Computed values

Task: estimate the RPBE result for Cl at the Ru(0001)/Ta-terminated WC-type TaN(0001) coincidence interface (1 solute per 1.01 nm², 16:13 surface unit cell match, twist angle 13.9°, TaN strain 2.2% and 2.2%) (remark: the same calculation in r2SCAN missed its lab check; an idealized interface, with no sites tried inside the TaN; the conductor would break within itself first).
Answer: Rice-Wang change in work of separation per solute atom, solute on the Ru fracture surface (negative if embrittling) -4.88 eV

Q: What does GGA-PBEsol give for Ag at the coincidence interface of Rh(111) with Ta-terminated WC-type TaN(0001) (one solute atom per 1.00 nm², matched at 16:13 surface cells, rotated by 13.9°, TaN strained by 1.5% and 1.5%) (remark: the same calculation in r2SCAN missed its lab check; an idealized interface, with no sites tried inside the TaN; the conductor would break within itself first)?
A: The Rice-Wang change in work of separation per solute atom, solute on the Rh fracture surface (negative if embrittling) is -0.79 eV.